| Compound | Space group | System | Functional | Remark | Result |
|---|---|---|---|---|---|
| amorphous SiO2 of low density | - | reaction Si-O + H2 → Si-H + H-O of one molecule with one Si-O bond, at one 1.64 Å bond picked for a low product, with the attacked Si bonded to 4 O, and the leaving O to 2 Si at an angle of 134° to the bond, in the product | r2SCAN+rVV10 | the glass is a bond-switching model | Si(attacked)–O(leaving) distance 3.40 Å; interatomic distance from the attacked Si center to the attacking H of the reacting molecule 1.46 Å; distance between the molecule's attacking and transferred hydrogen atoms 3.21 Å; separation between the departing oxygen and the hydrogen being transferred 0.97 Å |
| ZrSiO4 | I41/amd | F on O's site next to P on Si's site, charge +1, spin 1/2, about Cs symmetry, nucleus: O with 1 P at 1.54 Å and 2 Zr at 2.27 to 2.28 Å, 1.54 Å from the atom with the most spin | DD-PBE0 on HSE06 geometries | this charge is never the stable one | isotropic ¹⁷O hyperfine constant A<sub>iso</sub> -57.9 MHz; uniaxial hyperfine constant b of the oxygen-17 nucleus (A∥ = a + 2b) -15.4 MHz; ¹⁷O nuclear quadrupole coupling e²Qq/h -5.27 MHz; spin density integrated over the atom's Voronoi cell 0.085 electrons |
| Mo<sub>3</sub>Si | Pm-3n | Ge at an interstitial site | PBEsol on r2SCAN geometries | not checked against measurements | Ge defect formation energy (reference: elemental bulk Ge) 6.28 eV |
| baddeleyite-type HfO<sub>2</sub> | - | S-vacancy pair (S<sub>O</sub>–V<sub>O</sub>), at O sites with 3 Hf neighbors (average 2.08 Å) and 3 Hf neighbors (average 2.08 Å), spin moment 1 μB in the -1 charge state and 0 μB in the -2 charge state | r2SCAN + one-dimensional multiphonon theory with HSE06 coupling | it has rearranged away from the named sites; one charge is never the lowest (negative U); such values missed their lab check badly, and real capture can be far faster | electron-capture cross section of the -1 charge state at room temperature, direct multiphonon process 7.6e-20 cm² |
| 4H-SiC | - | B-S pair (B<sub>Si</sub>–S<sub>C</sub>), polytype 4H, defect charge +1, positions: Si (4-fold C coordination, 1.88-1.89 Å) and C (4-fold Si coordination, 1.88-1.90 Å) | DFT-r2SCAN | - | avg. Bader charge (2 C sites, 3.9 Å from defect center) -2.73 e; avg. Bader charge (2 C sites, 4.1 Å from defect center) -2.73 e |
| the reaction BH3* + Cl* → BH2* + HCl* on Ir(111) precovered with 7.8 Cl per nm² | - | 1.03 nm² cell | harmonic transition-state theory on RPBE//rev-vdW-DF2 | the layer rearranges into a higher form than its reference, and a lower one may exist; an adsorbed state may be short-lived; the search may have missed a lower arrangement of the layer; further bonds break past the saddle | log10 of the site-normalized backward rate constant in s⁻¹ at unit coverages, 300 °C 0.6 |
| amorphous In-Ga-Zn-O (In:Ga:Zn = 1:2:1) | - | Ga atom (bonded to 4 O; 3.97 Å from the defect) at an O vacancy holding one H (charge +1; as H on metal; the missing O was bonded to 1 In and 2 Ga; nearest metals Ga at 1.9 Å, In at 2.1 Å, Ga at 2.4 Å, Zn at 2.8 Å and In at 3.6 Å) | HSE06 on r2SCAN geometries | such values missed their lab check; a learned potential made the glass | ⁷¹Ga QCC (C_Q) -17.9 MHz |
| excess Y atom in non-crystalline Ti<sub>42</sub>Si<sub>8</sub>N<sub>50</sub> | - | seeded in the largest open-volume sites and relaxed, site-averaged | DFT-r2SCAN | a learned potential made the glass | QTAIM charge of Y at the saddle point of the hop with the smallest migration barrier 1.90 e; Bader volume of Y at the transition state of the easiest hop 13.6 Å^3; on-site magnetic moment of yttrium at the saddle point of the lowest-activation-energy hop 0 μ_B; d<sub>NN</sub>(Y) at the saddle point of the lowest-barrier hop 2.18 Å |
| a-In-Ga-O (cation ratio In:Ga = 1:2) | - | O atom (bonded to 2 In and 1 Ga; 3.30 Å from the defect) at an O vacancy (charge +2; the missing O was bonded to 2 In and 1 Ga; nearest metals Ga at 2.2 Å, In at 2.5 Å, Ga at 2.5 Å, In at 2.9 Å and In at 3.5 Å) | DFT-r2SCAN | such values missed their lab check; a learned potential made the glass | ¹⁷O quadrupole coupling C_Q (eQV_zz/h) 3.77 MHz; η (EFG) 0.46 |
| Si dangling bond with one Ge, one O and one Si neighbour near the interface of HfO<sub>2</sub>/SiO<sub>2</sub> on (001)-oriented Si<sub>0.75</sub>Ge<sub>0.25</sub> strained to Si | - | 0.6 Å into the Si0.75Ge0.25 from interface 1, the upper (001) face of Si0.75Ge0.25 against SiO2, total charge 0, reaction: Si-H + H2S → Si-SH + H2 | DFT-r2SCAN | one path at one site in one model; an end point may not be fully relaxed; the reactants have a lower arrangement; the products have a lower arrangement; not checked against measurements | reaction energy (negative = exothermic) 1.27 eV |
| clean AlN(10-10) surface | - | ordered monolayer of C6H6O (R-OH → RO* + H*, R = phenyl, H* on a surface anion), surface density 2.59 molecules per nm², 2 in each cell | rev-vdW-DF2 | this kind of calculation missed its lab check; such tilts were far too large | mean chain tilt from the substrate normal 64.5 deg |
| clean (111) facet of bixbyite-structured In<sub>2</sub>O<sub>3</sub> | - | C atom (bonded to 3 H and N; C-N 1.46 Å; one of 5 alike) of intact adsorbed HfCp(NMe2)3, adsorbed at a surface density of 0.56 × 10¹⁴ per cm² | HSE06 ΔSCF on r2SCAN+rVV10 geometries | not checked against measurements; at best metastable, as a reacted form is lower | C 1s BE shift with respect to C attached to 3 H and one N in the free CpHf(NMe2)3 molecule 0.33 eV |
| Mo in place of one Si atom 2.3 Å below the Mo/Si-terminated tetragonal MoSi2(110) surface | - | - | RPBE on rescaled rev-vdW-DF2 geometries | the same calculation in rev-vdW-DF2 missed its lab check on pure metals | substitution energy of Mo for Si relative to bulk Mo and bulk Si 2.18 eV; E<sub>segr</sub> from a like site at 4.5 Å depth to this site (negative if exothermic) -0.82 eV |
| otherwise Cl-terminated Si(001)-(2×1) | - | reaction GeH3SiH3(g) → GeH2SiH3* + H* (dissociative adsorption) at the two atoms of one dimer (bare Si and bare Si), 2.36 nm² supercell | RPBE//r2SCAN+rVV10 | not checked against measurements | adsorption energy prior to reaction (negative values indicate binding) -0.08 eV; reaction energy ΔE<sub>r</sub> with respect to the isolated reactants -1.66 eV |
| a-In-Ga-O (cation ratio In:Ga = 2:1) | - | O atom (bonded to 2 In and 2 Ga; 3.20 Å from the defect) at an O vacancy holding two H (charge 0; as two H on metals; the missing O was bonded to 2 In and 2 Ga; nearest metals In at 1.9 Å, Ga at 2.1 Å, In at 2.1 Å, Ga at 2.9 Å and Ga at 3.4 Å) | LAK on r2SCAN geometries | such values missed their lab check; a learned potential made the glass; includes a lasting rearrangement of the glass | ¹⁷O quadrupole coupling C_Q (eQV_zz/h) -2.79 MHz |
| a-InGaZnO<sub>4</sub> with OH (reconstructed) + 0.9 HCl nm⁻² | - | recoil ejection of InCl from the surface, 1.16 nm² cell, 0 K, initial velocity along the outward normal given to the whole InCl unit, which is anchored by 5 In-O bonds and whose In sits 1.94 Å below the top atom | r2SCAN molecular dynamics | not checked against measurements; a learned potential made the glass | estimated kinetic energy of outward center-of-mass motion of escaped InCl(OH)<sub>2</sub> for a recoil of 10.63 eV 1.02 eV; estimated kinetic energy of outward center-of-mass motion of escaped InCl(OH)<sub>2</sub> for a recoil of 11.69 eV 1.99 eV |
| Ge(100)-(2×1) saturated with coadsorbed OH and H (one of each per dimer, OH in a same-side arrangement along the row) | - | etch step (*Ge)2(*GeH)Ge(OH) + HF(g) + HF(g) → (*Ge)(*GeH)GeF(OH) + *GeH + HF(g) (HF breaking the Ge-Ge back bond, with a second HF as the proton's relay), at the Ge initially bonded to O at 1.80 Å and to Ge at 2.44, 2.45 and 2.52 Å, breaking its 2.44 Å bond, 1.28 nm² cell | r2SCAN+rVV10 | - | new Ge-F bond length in the product 1.78 Å; new Ge-H bond length in the product 1.53 Å |
| O_i point defect near the interface of a-HfO<sub>2</sub> on a-In<sub>3</sub>GaZn<sub>2</sub>O<sub>8</sub> | - | 1.0 Å inside amorphous HfO<sub>2</sub> from interface 1, 2×Hf + 1×O + 1×Zn bonding in charge state +2, 1×Hf + 1×In + 1×Zn in charge state -2 | HISS | one site in one model; shallow levels aren't counted; includes a wider rearrangement of the stack; the defect moves or rebonds away from this site | stable charge state at the VBM of amorphous In<sub>3</sub>GaZn<sub>2</sub>O<sub>8</sub> 2 e; thermodynamically stable charge state for E<sub>F</sub> at the a-In<sub>3</sub>GaZn<sub>2</sub>O<sub>8</sub> CBM -2 e |
| bare Ni(111) surface | - | ordered monolayer of the amine C10H6F17N (R-NH2 → RNH2*, R = 1H,1H,2H,2H-perfluorodecyl), surface density 2.75 molecules per nm², 1 in each cell | rev-vdW-DF2 | this kind of calculation missed its lab check | height of the monolayer's topmost atom above that of the uncoated surface, excluding hydrogen atoms 11.8 Å |
| AlAs | F-43m | sheared along [-1-12] on (111), cell otherwise free to relax | DFT-r2SCAN | past the first instability in r2SCAN | minimum eigenvalue of the acoustic tensor at 31.5% shear strain -3.8 GPa |
| hydroxylated α-Al<sub>2</sub>O<sub>3</sub>(0001) surface with 15.3 bridging OH groups per nm² | - | C atom (in a molecule with no bond to the surface; bonded to 2 H, N and C) of intact adsorbed BuNH2, adsorbed at a surface density of 0.73 × 10¹⁴ per cm² | r2SCAN+rVV10 | - | smallest bond length d(C–H) 1.09 Å; longest C–H bond 1.10 Å; internuclear distance of the carbon-nitrogen bond 1.47 Å; length of the C–C bond 1.52 Å; height above the topmost non-hydrogen atom of the adsorbate-free surface 2.9 Å |
| bare tetragonal SrTiO3(001), SrO-ended | - | ordered monolayer of the phosphonic acid C8H19O3P (R-PO(OH)2 → RPO3H* + H*, R = octyl, H* on a surface anion) | rev-vdW-DF2 | this kind of calculation missed its lab check; at one density or more, protons moved, so the layer isn't quite the equation's product; at one density or more, includes a rearrangement of the surface | molecular areal density of lowest energy per molecule (candidates 2.2, 3.3 and 4.95) 2.20 molecules/nm² |
| gaseous Re(CH3O)Cl4 | - | - | ωB97M-V//ωB97X-D3(BJ) | - | ground-state spin multiplicity 3 |
| transition state for formation of Nb(SiCl<sub>3</sub>)Br<sub>4</sub> and HBr from NbBr<sub>5</sub> and SiHCl<sub>3</sub> by homogeneous vapor-phase silylation | - | reaction path with 2S+1 = 1 | ωB97X-D3(BJ) | - | abs(ν<sub>imag</sub>) 118 cm-1; niobium–chlorine interatomic distance for the additional bond joining the reactants 3.09 Å; bond order (Mayer) of the additional Nb···Cl bonding interaction between the reactants 0.23; q<sub>Hirshfeld</sub> (first reactant fragment) 0.01 e |